Simulation summary

At the r2SCAN meta-GGA level, MgHfIr2Sb2 (space group P-4m2, tetragonal) shows a density of 11.08 g cm⁻³, an energy above the convex hull of competing phases of 37 meV per atom, a cohesive energy of 5.29 eV per atom and a DOS at the Fermi level of 0.47 per eV per atom. According to r2SCAN meta-GGA, LiPdH (space group P4/mmm, tetragonal) has a formation energy of -0.42 eV per atom. At the r2SCAN meta-GGA level, RbBa2PdH5 (space group I4/mcm, tetragonal) shows a density of 4.57 g cm⁻³, an energy above the convex hull of competing phases of 48 meV per atom and a cohesive energy of 2.79 eV per atom. According to r2SCAN meta-GGA, LiCaH3 (space group R-3c) has a mean atomic volume of 9.7 Å³ per atom. At the r2SCAN+rVV10 level, PbO (space group P63mc) shows a total magnetic moment per atom of 0.00 μ_B/atom. According to VASP (PBE, half hole), the Si–O–Si(O)(O) dimer capped with hydrogen on the left and fluorine on the right has an O 1s chemical shift of -0.26 eV and a Si 2p core-level shift of the right atom of 4.27 eV. According to r2SCAN meta-GGA, SrCd2I6 (space group P-31m, trigonal) has an ε_∞ (r2SCAN) of 4.19. At the r2SCAN meta-GGA level, LaPtSi3 (space group P4/nmm, tetragonal) shows a total magnetic moment per atom of 0.00 μ_B/atom. According to r2SCAN meta-GGA, Heusler Co2HfSn (space group Fm-3m, cubic) has a formation energy of -0.39 eV per atom. At the r2SCAN+rVV10 level, BaGa2SiTe6 (101) (space group I422, tetragonal) shows a surface formation energy of 0.37 J/m². According to r2SCAN meta-GGA, Pd2As3Se (space group P21, monoclinic) has a total magnetic moment per atom of 0.00 μ_B/atom. At the DFT code (r2SCAN) level, CuAlO2:Mg (N_Mg = 10^17.5 cm⁻³, T_growth = 1100 °C, anion share = 1, Cu share = 1) (remark: in holes, at the solubility limit) shows a common logarithm of the doping limit per cubic centimetre of 20.69.